Q: What does r²SCAN on r²SCAN+rVV10 geometries give for a Br atom (bonded to 2 Ru of the surface) of adsorbed atomic Br on bare RuAl(110) (coverage 1.00 per nm²)?
A: The ground-state Bader charge of Br is -0.42 e, the q_Bader(Br) with the core hole (hole charge included) is 0.00 e and the Bader electrons gained by the adsorbate upon core-hole creation (overestimates the charge transfer) is 0.58.

Task: estimate the CCSD(T)//ωB97X-D3(BJ) result for e + IrO(OH) → OH + IrO+ + 2e (dissociative ionization, gas phase) (remark: not checked against measurements; some of this molecule's thresholds have a large triples correction).
Answer: thermochemical threshold at 0 K 14.05 eV

Task: estimate the DFT-HSE06 result for ruthenium at the hafnium position (RuHf) in monoclinic HfO2 (spin magnetic moments of 3 and 2 μB in charge states +1 and 0, respectively).
Answer: configuration-coordinate difference ΔQ between the q = +1 and q = 0 equilibrium geometries 1.69 amu^½ Å and peak atomic displacement for the +1/0 charge-state pair 0.14 Å

Q: What does r²SCAN+rVV10 give for one Mn atom on a free-standing octahedral (1T) TiS2 monolayer missing one S atom from the upper face and a nearest S atom from the lower face (transition state for permeation through the layer)?
A: The out-of-plane distance from the centre plane of the sheet is 1.15 Å, the Bader charge on the Mn atom is 0.93 e, the atomic moment of manganese by Hirshfeld analysis is 3.81 μ_B, the M_tot is 1 μ_B, the distance of closest approach between Mn and S atoms is 2.19 Å and the distance of closest approach between Mn and Ti atoms is 2.76 Å.

Task: estimate the r²SCAN+rVV10 result for the etch step (*Si)SiH2F → *SiF + SiH2(g) (SiH2 leaving) on Si(111), with one H on each top Si atom (1.15 nm² cell) (remark: a structure isn't fully relaxed).
Answer: ZPE correction to ΔEr to the separated products -0.17 eV

Task: estimate the r²SCAN+rVV10 result for the reaction MoO2Cl2 → MoO2Cl* + Cl* on bare TiC(100) (1.21 nm² cell) (remark: not checked against measurements).
Answer: final-state energy with products adsorbed, relative to reactants at infinite separation -2.62 eV

Task: estimate the rev-vdW-DF2 result for one Cu atom on free-standing pristine monolayer 1H-TaS2 (where it lands) (remark: the same calculation in r2SCAN+rVV10 missed its lab check).
Answer: out-of-plane distance from the centre plane of the sheet 2.67 Å

Task: estimate the r²SCAN+rVV10 result for initially bare rutile TiO2(110), after adsorbing 0.9 HF per nm² (1.15 nm² cell) (remark: from a provisional projection; sensitive to the slab's thickness).
Answer: ICOHP(F-Ti), mean for added F bonded to 1 Ti -6.00 eV and mean ICOBI per F–Ti bond, added F with 1 Ti neighbours 0.87

Q: What does r²SCAN-D4//ωB97X-D3(BJ) give for gaseous RuCl(CO) (name: carbonylchlororuthenium) (remark: not checked against measurements)?
A: The vertical detachment energy of the anion is 2.76 eV.

Q: What does scalar-relativistic r²SCAN give for an isolated pair of neutral Zr and Hg atoms (lowest electronic state found, relative to the separate atoms) (remark: not checked against measurements; r2SCAN's free Zr atom has a configuration that isn't the lowest in CCSD(T))?
A: The energy relative to the separated atoms at R = 1.1 Å is 171.7 eV, the energy relative to the separated atoms at R = 1.2 Å is 112.0 eV, the energy relative to the separated atoms at R = 1.3 Å is 74.24 eV, the energy relative to the separated atoms at R = 1.4 Å is 49.88 eV, the energy relative to the separated atoms at R = 1.5 Å is 33.75 eV and the energy relative to the separated atoms at R = 1.6 Å is 22.93 eV.

Q: What does PBEsol on HSE06 geometries give for F on O's site next to a vacancy of O in α-Al2O3 (R-3c) (charge 0, spin 1/2, about C1 symmetry, nucleus: Al with 4 O at 1.84 to 1.97 Å and 1 F at 2.07 Å, 2.62 Å from the atom with the most spin) (remark: the isotropic part lacks core polarization)?
A: The ²⁷Al Fermi contact coupling A_iso is 704 MHz and the ²⁷Al dipolar hyperfine coupling b (A∥ = a_iso + 2b) is 22.1 MHz.

Q: What does HSE06 on r²SCAN geometries give for an O atom (bonded to 3 In; 2.59 Å from the defect) at an O vacancy holding one H (charge -1; as H on metal; the missing O was bonded to 4 In; nearest metals In at 1.8 Å, In at 2.0 Å, In at 2.6 Å, In at 2.8 Å and In at 3.4 Å) in amorphous multicomponent oxide with In, Ga and Zn cations in a mole ratio of 4:1:1 (remark: such values missed their lab check; a learned potential made the glass; it may ionize in a larger cell; metals trap two of the electrons, and in HSE06 such forms are almost never as stable as charge +1)?
A: The oxygen-17 quadrupolar coupling C_Q is 5.69 MHz.

Q: What does B2GP-PLYP-D3(BJ)//ωB97X-D3(BJ) give for the gas-phase DEA reaction RuOBr3 + e⁻ → RuBr3 + O⁻ (remark: not checked against measurements)?
A: The thermochemical threshold at 0 K is 3.37 eV.

Task: estimate the ωB97M-V//ωB97X-D3(BJ) result for gas-phase fragmentation of the TaCl2(NH2)⁻ anion to Cl⁻ and neutral TaCl(NH2) (remark: not checked against measurements; a ground state's spin is unsure; spin-contaminated).
Answer: dissociation energy at 0 K 2.13 eV

Q: What does r²SCAN+rVV10 give for the reaction HfCpCl3 → C5H4Cl3Hf* + H* (by C-H scission; HfCpCl3 = trichloro(cyclopentadienyl)hafnium) at a full inhibitor layer of acetic acid (bound by AcOH → C2H3O2* + ½ H2; 7.4 per nm²) on bare W(110) (1.48 nm² cell) (remark: not checked against measurements; from a constrained structure, not a true saddle; the inhibitors move aside, over an unknown barrier)?
A: The transition-state energy referenced to the reactants at infinite separation is 4.71 eV, the activation barrier from the adsorbed state is 5.30 eV and the ETS(inhibited) − ETS(uninhibited), each at its best site is 7.62 eV.

Q: What does RPBE on rescaled rev-vdW-DF2 geometries give for substitutional Si at a lattice site 4.5 Å below the stepped Rh(211) surface (remark: the same calculation in rev-vdW-DF2 missed its lab check on pure metals)?
A: The Si_Rh defect formation energy with chemical potentials from solid Si and solid Rh is -1.13 eV.

Task: estimate the DFT-HSE06 result for tungsten in an interstitial position (W_i) in wurtzite GaN (No. 186) (spin state with total moment 2 μB for defect charge +2 and 1 μB for defect charge +1, metastable form of the defect at charge +2).
Answer: configuration-coordinate difference ΔQ between the q = +2 and q = +1 equilibrium geometries 8.45 amu^½ Å and peak atomic displacement for the +2/+1 charge-state pair 0.48 Å

Q: What does collision theory for hard spheres 5 Å across give for the gas-phase oxidative addition Ru(PhEt) + SiH2Cl2 → Ru(SiH2Cl)(PhEt)Cl (PhEt: ethylbenzene) (remark: not checked against measurements; no saddle was found, and the real rate may be far lower; needs a change of spin, so may be far slower; may be far slower at low pressure)?
A: The log10 of the upper limit to the high-pressure rate constant (cm³ molecule⁻¹ s⁻¹) for the singlet pathway at 100 °C is -9.6, the log10 of the upper limit to the high-pressure rate constant (cm³ molecule⁻¹ s⁻¹) for the singlet pathway at 200 °C is -9.5, the log10 of the upper limit to the high-pressure rate constant (cm³ molecule⁻¹ s⁻¹) for the singlet pathway at 300 °C is -9.5 and the log10 of the upper limit to the high-pressure rate constant (cm³ molecule⁻¹ s⁻¹) for the singlet pathway at 400 °C is -9.4.

Task: estimate the HSE06 on r²SCAN geometries result for an O atom (bonded to 1 In and 2 Ga; 2.81 Å from the defect) at an O vacancy holding one H (charge +1; as H on metal; the missing O was bonded to 1 In, 1 Ga and 1 Zn; nearest metals Ga at 1.7 Å, Zn at 2.0 Å, In at 2.3 Å, Ga at 2.8 Å and Ga at 3.3 Å) in amorphous InGaZnO4 of low density (5.53 g/cm³) (remark: such values missed their lab check; a learned potential made the glass; includes a lasting rearrangement of the glass).
Answer: oxygen-17 quadrupolar coupling C_Q 6.50 MHz

Task: estimate the ωB97M-V//ωB97X-D3(BJ) result for gaseous MoH⁻ (anion of: molybdenum monohydride) (remark: a ground state's spin is unsure).
Answer: spin multiplicity of the ground state 5

Q: What does PBEsol on r²SCAN geometries give for Zr substituting for Ta in amorphous Ta36Si14N50 (avg. over sites) (remark: not checked against measurements; a learned potential made the glass; only 1 site gave a value)?
A: The substitutional formation energy referenced to bulk Zr and bulk Ta is -0.54 eV.

Task: estimate the LAK on r²SCAN geometries result for a Zn atom (bonded to 4 O; 2.54 Å from the defect) at an O vacancy (charge +2; the missing O was bonded to 2 In and 2 Zn; nearest metals In at 1.8 Å, Zn at 2.2 Å, Zn at 2.5 Å, In at 2.9 Å and Zn at 3.2 Å) in amorphous In-Zn oxide (In:Zn = 1:5) (remark: such values missed their lab check; a learned potential made the glass).
Answer: ⁶⁷Zn quadrupolar coupling constant C_Q 28.7 MHz

Q: What does DFT-PBEsol give for N at the Cu(111)/N-terminated TiN(111) coincidence interface (one solute atom per 0.66 nm², with TiN strained -2.4% and -2.4% to fit a 4:3 surface-cell match at 30° rotation) (remark: not checked against measurements; an idealized interface, with no sites tried inside the TiN)?
A: The segregation energy at the most stable site, relative to an interstitial site in bulk Cu (negative = favorable segregation) is -0.04 eV.

Q: What does r²SCAN-D4//ωB97X-D3(BJ) give for the NbCl3 + Cl channel of gas-phase NbCl4 dissociation (remark: not checked against measurements)?
A: The bond cleavage energy at 0 K is 4.25 eV.

Q: What does DFT-PBEsol give for Sc3SnB (No. 221) (geometry optimized at the r²SCAN level)?
A: The ballistic conductance per unit area across the (001) plane is 0.142 ×10¹⁵ S/m², the ballistic conductance per unit area across the (110) plane is 0.141 ×10¹⁵ S/m² and the ballistic conductance per unit area across the (111) plane is 0.145 ×10¹⁵ S/m².

Task: estimate the CCSD(T)//ωB97X-D3(BJ) result for the gas-phase dissociative ionization e⁻ + MoBr4 → MoBr3⁺ + Br + 2 e⁻ (remark: not checked against measurements).
Answer: thermochemical threshold at 0 K 11.45 eV

Task: estimate the r²SCAN+rVV10 result for MoCl5 adsorbed on a full inhibitor layer of HCOOH (bound by HCOOH → CHO2* + ½ H2; 7.2 per nm²) on bare Mo(110) (1.54 nm² cell) (remark: not checked against measurements; the adsorbed precursor is ionized, so this holds only at about one per cell).
Answer: non-dissociative adsorption energy (negative if bound) -1.79 eV

Task: estimate the ωB97M-V//ωB97X-D3(BJ) result for the gas-phase dissociative ionization e⁻ + dmae → (CH3)2NCH2CHO + H⁺ + 2 e⁻ (parent molecule: 2-dimethylaminoethoxyl radical) (remark: not checked against measurements).
Answer: thermochemical threshold at 0 K 14.22 eV

Task: estimate the RPBE//r²SCAN+rVV10 result for the reaction Al* + 3 F* + PMe3(g) → AlF3(PMe3)(g) at the added Al atom (originally bonded to 5 F) on defective α-AlF3(01-12) surface with one AlF3 added as an ad-unit (lateral cell area of 1.92 nm²) (remark: not checked against measurements).
Answer: overall reaction energy, normalized per atom removed 0.50 eV

Q: What does RPBE//rev-vdW-DF2 give for TiB (Pnma) (remark: not checked against measurements)?
A: The heat of formation at 298 K from harmonic phonons is -0.833 eV per atom.

Task: estimate the RPBE//rev-vdW-DF2 result for the reaction Ti(N(CH3)2)4(g) + 3/2 [Al(N(CH3)2)3]2(g) → Al3Ti(s) + 13 CH3NCH2(g) + 13/2 H2(g) (remark: this method missed its lab check, putting depositions too far uphill).
Answer: reaction energy from total electronic energies 15.76 eV, reaction Gibbs energy at 200 °C with all gaseous species at partial pressures of 1 bar 1.08 eV, reaction Gibbs energy at 300 °C with all gaseous species at partial pressures of 1 bar -1.48 eV and reaction Gibbs energy at 400 °C with all gaseous species at partial pressures of 1 bar -4.06 eV

Task: estimate the DLPNO-CCSD(T)/CBS//B3LYP-D4 plus ωB97M-V/SMD solvation result for Si–Cl bond cleavage in SiCl3-Cl by HF2⁻ in aqueous solution (3 additional explicit water molecules, 1 M etchant, associative mechanism) (remark: this method missed its lab check).
Answer: activation free energy at 25 °C (largest rise from the reactants or any earlier minimum) 45.7 kJ mol⁻¹ and decadic logarithm of the Eyring–Polanyi rate per bond in s⁻¹ at 25 °C with etchant at 1 mol dm⁻³ 4.8